Simulation summary

| Crystal | Space group | Case | Functional | Remark | Result |
|---|---|---|---|---|---|
| amorphous Si3N4 with 4.3 NH2 and 4.3 NH per nm² | - | reaction Mo(CO)6 → Mo(CO)5* + CO at a full inhibitor layer of butanoic acid (bound by nPrCOOH + NH2* → C4H7O2* + NH3; 4.3 per nm²), 1.16 nm² cell | HSE06-D3(BJ)//r2SCAN+rVV10 | not checked against measurements; its edge-sharing tetrahedra may be unusually reactive; one patch of a glass that a learned potential made; the slab has a lower form | energy of the transition state with respect to the separated reactants 2.00 eV; activation barrier from the adsorbed state 2.52 eV; ΔE‡ shift of the TS level by the inhibitor (inhibited − uninhibited, best site on each) 1.51 eV; ΔE_rxn (separated reactants → adsorbed products) 1.95 eV; overall energy change of reaction from isolated reactants to isolated products 1.62 eV |
| orthorhombic HfO2 | Pca21, orthorhombic | pair made of Si at the Hf position and H at an interstitial site, in its lowest form at each charge | HSE06 hybrid DFT | not checked against measurements | (+1/-1) charge transition level above the VBM 3.66 eV; ∂(ε(+1/-1) − E_VBM)/∂P 27 meV/GPa; d(E_C − E_T)/dp, +1/-1 level -18 meV/GPa |
| the aqueous cleavage of the Si-Si bond of Si(OSiH3)3-SiH3 (a cluster model of silicon under its native oxide) by water | - | 3 further explicit waters, in pure water, associative path | ωB97M-V/SMD//B3LYP-D4 | this method missed its lab check | free energy of the pre-reaction complex with respect to the isolated reactants at 25 °C 30.6 kJ/mol; Gibbs free energy of the first transition state (Si-O bond formation and 2 H transfers) relative to the separated reactants at 25 °C 95.2 kJ/mol; ΔG for forming the first intermediate, an adduct, from the separate reactants at 25 °C 83.5 kJ/mol; Gibbs energy ΔG of transition state 2 (transfer of hydrogen) relative to the infinitely separated reactants at 25 °C 86.2 kJ/mol; G_rel of intermediate 2 (adduct, 25 °C, reference: reactants at infinite separation) 75.4 kJ/mol; Gibbs energy of the third transition state relative to the separated reactants (Si-Si breaks and H transfer, 25 °C) 114.3 kJ/mol |
| hexagonal TaN | P-62m, hexagonal | F at an interstitial site, under 1 bar of F2, if no compound forms | RPBE on rescaled r2SCAN geometries | not checked against measurements; beyond the dilute limit, so only a formal value | log10 of the fluorine solubility (atoms per host atom) at 100 °C -0.8 |
| Hf/N-terminated HfN(100) with an adlayer of Br atoms | - | 1.03 nm² cell | r2SCAN+rVV10//rev-vdW-DF2 | not checked against measurements; the program warned about an electronic state | average formation energy per adsorbed species at 8.8 per square nanometre, relative to Br2 in the gas phase -2.83 eV |
| Cl-for-O substitution in amorphous Ga-Zn oxide with 1 Ga to every 1 Zn | - | at an O site originally bonded to Ga at 1.83 Å, Ga at 1.88 Å, Zn at 1.99 Å | HSE06 (relaxed in HSE06) | a learned potential made the glass; not checked against measurements; one site in one model; includes a lasting rearrangement of the glass | O vacancy filling energy relative to ½Cl2 (q = 0 empty, q = +1 filled, E_F at the CBM, negative if exothermic) -1.53 eV; O vacancy filling energy relative to ½Cl2 (q = +2 empty, q = +1 filled, E_F at the CBM, negative if exothermic) -2.95 eV |
| gas-phase electron-impact dissociative ionization e + CF2BrCF2Br → CF2Br⁺ + CF2Br + 2e | - | parent molecule: 1,2-dibromotetrafluoroethane | B2GP-PLYP-D3(BJ)//ωB97X-D3(BJ) | this method's mean absolute error is over its lab check's limit | 0 K thermochemical threshold energy 11.99 eV |
| amorphous InGaZnO4 of low density (5.53 g/cm³) | - | Zn atom (bonded to 4 O; 3.76 Å from the defect) at an O vacancy holding one H (charge +1; as H on metal; the missing O was bonded to 1 Ga and 3 Zn; nearest metals Ga at 1.9 Å, Zn at 2.1 Å, Zn at 2.7 Å, Zn at 3.3 Å and Zn at 3.4 Å) | HSE06 on r2SCAN geometries | such values missed their lab check; a learned potential made the glass; the sign means little, as η is near 1 | ⁶⁷Zn C_Q 27.0 MHz |